DFT results

## Cs2Bi2MnS5 (#62), (101) surface, S termination above Mn, from the bulk band edges
HSE06 results
ionization energy: 5.08 eV

## MgGa2SiN4 (#121), point defect Ga_Mg
r2SCAN with HSE06 band edges results
transition level above valence band (+1/0): 4.15 eV
transition level below conduction band (+1/0): 0.05 eV

## ZnAlON (#26), (110) surface, ZnAlON termination above ZnAlON, from the bulk band edges
HSE06 results
ionization energy: 6.51 eV

## Be2Si2As3P (#5), (100) surface, a half-occupied layer of As termination above BeSi
r2SCAN results
empty surface states below conduction bottom: 0.55 eV
tensile surface stress averaged over directions: 1.2 N/m

## Ba2InO3F (#129), point defect V_O, crystallographic site 4f, (x, y, z) = (0.75, 0.25, 0.26)
DD-RSH-CAM results
remark: further charges may be stable
transition level above valence band (+2/+1): 2.91 eV
transition level below conduction band (+2/+1): 2.20 eV
transition level above valence band (+1/0): 3.12 eV
transition level below conduction band (+1/0): 1.98 eV

## Li2MgSi (#215), point defect V_Si
DD-RSH-CAM results
remark: further charges may be stable
transition level above valence band (+2/+1): 0.37 eV
transition level below conduction band (+2/+1): 0.07 eV
transition level above valence band (+1/0): 0.43 eV
transition level below conduction band (+1/0): 0.02 eV

## Ag3InAl2Se6 (#82), (105) surface, Ag termination above AgSe, from the bulk band edges
HSE06 results
electron affinity: 4.39 eV

## Lu2Mo3O12 (Pbcn), Mo on Lu's site
HSE06 results
transition level above valence band (+1/0): 3.21 eV
transition level below conduction band (+1/0): 2.28 eV